{"compound": "gas-phase reaction Pb(OEt)4 → Pb(OEt)3 + OEt", "method": "ωB97M-V//PBE0-D3(BJ)", "remark": "not checked against measurements", "bond dissociation enthalpy at 298 K [kJ/mol]": 188.5, "Gibbs energy of reaction at 298 K and 1 bar [kJ/mol]": 127, "Gibbs energy of reaction at 500 K and 1 bar [kJ/mol]": 83, "Gibbs energy of reaction at 700 K and 1 bar [kJ/mol]": 39}
{"compound": "silicon–hydrogen bond hydrolysis by liquid water for silicon modeled as a SiH(SiH3)2-H cluster", "system": "3 further explicit waters, in pure water, associative path", "method": "r2SCAN-D4/SMD//B3LYP-D4", "remark": "this method missed its lab check; the change with temperature is unreliable", "log10 of the Eyring rate per bond in s⁻¹ (80 °C, in pure water)": -4.9, "log10 of the Eyring rate per bond in s⁻¹ (160 °C, in pure water)": -3.2}
{"compound": "decomposition of surface-bound Mo(C2H5)Br3 to surface-bound Mo(C2H4)Br3 and hydrogen adatom on Mo(110)", "method": "RPBE//rev-vdW-DF2", "activation barrier from the adsorbed reactant [eV]": 0.83}
{"compound": "YNiC2", "space_group": "Amm2", "system": "r2SCAN structure, axes a < b < c", "method": "LAK + Boltzmann transport with a constant mean free path", "remark": "the same calculation in r2SCAN missed its lab check; the lattice has imaginary phonons at 295 K in one or more functionals; a component's sign depends on the scattering that is assumed; so anisotropic that a polycrystal's value can lie far from the mean", "ordinary weak-field Hall coefficient at 295 K (negative if electron-like) (field along a) [×10⁻¹⁰ m³/C]": 18.2, "ordinary weak-field Hall coefficient at 295 K (negative if electron-like) (field along b) [×10⁻¹⁰ m³/C]": -2.25, "ordinary weak-field Hall coefficient at 295 K (negative if electron-like) (field along c) [×10⁻¹⁰ m³/C]": -0.861, "ordinary weak-field Hall coefficient at 295 K (negative if electron-like) (averaged over directions) [×10⁻¹⁰ m³/C]": 5.04}
{"compound": "gas-phase reaction Ti(nPr)4 → TiH(nPr)3 + propene", "method": "ωB97M(2)//PBE0-D3(BJ)", "remark": "not checked against measurements", "reaction enthalpy at 298 K [kJ/mol]": 123.4}
{"compound": "a-InGaZnO (In:Ga:Zn = 1:3:2)", "system": "Ga atom (bonded to 4 O; 3.80 Å from the defect) at an O vacancy holding one H (charge +1; as H on metal; the missing O was bonded to 1 In and 2 Ga; nearest metals Ga at 1.9 Å, Ga at 1.9 Å, In at 2.7 Å, Zn at 3.4 Å and In at 3.5 Å)", "method": "r²SCAN", "remark": "not checked against measurements; a learned potential made the glass; without the cell's charged background, about 0.2 eV higher per unit of positive charge; with the core hole its sign may differ", "initial-state Ga 1s binding-energy shift (relative to its element's mean in the defect-free film) [eV]": 0.18, "initial-state Ga 1s binding-energy shift (relative to the same atom without the defect) [eV]": 0.04}
{"compound": "α-cristobalite SiO2(101) with 4.9 single silanols per nm²", "system": "band of the O-H stretch of hydrogen-bonded OH bonded to Si (the 3rd highest in wavenumber of 3 such; one mode per cell) at the reacting site after the step O-H* + Si(nPr)(OMe)3 → O-Si(nPr)(OMe)2* + MeOH, 1.6 nm² cell", "method": "rev-vdW-DF2", "remark": "such values missed their lab check in r2SCAN+rVV10; the product may have lower forms", "harmonic wavenumber [cm-1]": 3177}
{"compound": "N_O in amorphous In-Ga-Zn-O (In:Ga:Zn = 5:1:6)", "system": "at an O site originally bonded to Ga at 1.84 Å, In at 2.06 Å, In at 2.16 Å", "method": "HSE06 (relaxed in HSE06)", "remark": "a learned potential made the glass; not checked against measurements, and a related check on crystals missed; one site in one model", "effective correlation energy U [eV]": 0.38}
{"compound": "pristine TiN(100)", "system": "reaction Ru(PhEt)(Et-chd) → Ru(PhEt)* + Et-chd* (Ru(PhEt)(Et-chd) = (1-ethyl-1,4-cyclohexadiene)(ethylbenzene)ruthenium) at a full inhibitor layer of butanal (bound by butanal → C4H7O* + ½ H2; 5.6 per nm²), 1.78 nm² cell, gas at 10 Pa", "method": "transition-state theory on optB88-vdW//r2SCAN+rVV10", "remark": "not checked against measurements; from a constrained structure, not a true saddle; its electronic state is in doubt; with estimated vibrations", "log10 of the rate constant of the reaction from the adsorbed state in s⁻¹ (250 °C)": -39.8}
{"compound": "hydrogen-passivated Si0.5Ge0.5(100)-2×1 surface (one H on each dimer atom)", "system": "F atom (bonded to Si of the surface) of reacted XeF2 (split into Xe (with no bond to the surface), F (on Si) and F (on Ge)), coverage 0.82 per nm²", "method": "r2SCAN ΔSCF on r2SCAN+rVV10 geometries", "remark": "not checked against measurements; one random arrangement of the alloy; other products may be lower", "core-level F 1s binding-energy shift (relative to F bonded to Xe in gaseous XeF2) [eV]": -0.86, "initial-state part of the F 1s shift (relative to F bonded to Xe in gaseous XeF2) [eV]": 0.32, "final-state (screening) part of the F 1s shift (relative to F bonded to Xe in gaseous XeF2) [eV]": -1.18}
{"compound": "platinum monosilicide (PtSi)", "space_group": "Pnma", "system": "free-standing 1.19 nm thick (001) film, 16 atomic layers, both faces Si-terminated and cut 0.66 Å above the next Pt layer", "method": "PBEsol on rescaled r2SCAN geometries", "density of states at the Fermi level [states/(eV atom)]": 0.230}
{"compound": "4H-SiC (P63mc) doped with 7.6×10²⁰ cm⁻³ Ga (1.56% of the C sublattice)", "system": "periodic array of neutral dopants, site beside 4 Si (hexagonal), at the undoped r2SCAN lattice, site symmetry 3m, no spin-orbit coupling", "method": "TASK on r2SCAN geometries", "remark": "not checked against measurements; another form is close in energy, and other methods may prefer it", "band velocity relative to the undoped band's (corrected for the array's band folding, valence band, at the level that one hole per dopant would reach)": 0.93, "spectral weight kept by the unfolded band (valence band, at the level that one hole per dopant would reach) [%]": 78, "share of the band on Ga (valence band, at the level that one hole per dopant would reach) [%]": 0.6, "share of the band on the replaced atom before doping (valence band, at the level that one hole per dopant would reach) [%]": 1.2}
{"compound": "wurtzite cadmium(II) selenide", "system": "oxygen interstitial", "method": "DD-RSH-CAM", "remark": "a lower state may be missing; this method missed its lab check on levels", "zero phonon line (electron capture at charge +1) [eV]": 1.57, "relaxation energy (electron capture at charge +1) [eV]": 0.66, "mean phonon energy (electron capture at charge +1) [meV]": 51, "classical barrier to nonradiative capture (electron capture at charge +1) [eV]": 0.32, "emission peak if radiative (electron capture at charge +1) [eV]": 0.91, "emission width at 300 K (electron capture at charge +1) [eV]": 0.50}
{"compound": "copper dialuminide (CuAl2)", "space_group": "I4/mcm", "system": "silver diffusion via vacancies, on Al's site, paired with a vacancy of Al", "method": "RPBE on r2SCAN geometries", "remark": "not checked against measurements; activation energies built on it missed their lab check", "migration barrier (within the (110) plane) [eV]": 0.78, "upper bound on the migration barrier (in all three dimensions) [eV]": 1.17, "top of the highest hop in which the guest moves (above the lowest guest-vacancy pair) [eV]": 0.76}
{"compound": "gas-phase reaction CH3CH2CHCH2 → CH3CHCHCH2 + H", "method": "PBE0-D3(BJ)", "remark": "not checked against measurements", "reaction enthalpy at 298 K [kJ/mol]": 331.1, "reaction entropy at 298 K and 1 bar [J/(mol K)]": 122}
{"compound": "a-InGaZnO (In:Ga:Zn = 2:1:2)", "system": "Ga atom (bonded to 4 O; 3.50 Å from the defect) at an O vacancy holding one H (charge -1; as H on metal; the missing O was bonded to 2 In, 1 Ga and 1 Zn; nearest metals Zn at 1.9 Å, In at 2.0 Å, In at 2.5 Å, Ga at 2.6 Å and Zn at 3.2 Å)", "method": "r²SCAN", "remark": "not checked against measurements; a learned potential made the glass; metals trap two of the electrons, and in HSE06 such forms are almost never as stable as charge +1; without the cell's charged background, about 0.2 eV higher per unit of positive charge; with the core hole its sign may differ", "initial-state Ga 1s binding-energy shift (relative to its element's mean in the defect-free film) [eV]": -0.11, "initial-state Ga 1s binding-energy shift (relative to the same atom without the defect) [eV]": -0.10}